DFT results

Within LC-ωPBE, a C dangling bond (backed by three Si, a C adatom on the hollow site) near the interface of SiO2 on the polar faces of 4H-SiC (model 3) (0.5 Å into the amorphous SiO2 from interface 1, the Si face, (0001), of 4H-SiC against SiO2, total charge 0, reaction: C• + H2 → C-H + H) (remark: one path at one site in one model; the products have a lower arrangement; the same calculation in HSE06 missed its lab check) is found to have an energy of the final state relative to the neutral dangling bond alone and H2 in the gas of 0.00 eV.